Simulation summary

crystal; space group; theory; B0 [GPa]
Pt6CoSi7; P4/mmm; PBEsol; 205